| Compound | System | Functional | Remark | Atomic s spin population ρ<sub>s</sub> in the PAW sphere [electrons] | p-projected spin density integrated over the atomic PAW sphere [electrons] | net spin of d character in the atom's projector augmented-wave sphere [electrons] |
|---|---|---|---|---|---|---|
| amorphous InGaZnO4 of low density (5.53 g/cm³) | In atom (neighbours O at 2.08, 2.11, 2.12, 2.12 and 2.15 Å; nearest metal Zn at 3.05 Å; 4.89 Å from the defect) at an O vacancy holding one H (charge 0; as H on metal; the missing O was bonded to 1 In, 1 Ga and 1 Zn; nearest metals Ga at 1.7 Å, Zn at 2.2 Å, In at 2.6 Å, Zn at 3.1 Å and Zn at 3.5 Å) | r2SCAN | a learned potential made the glass; this form is never the stable one in HSE06 | 0.001 | -0.001 | 0.001 |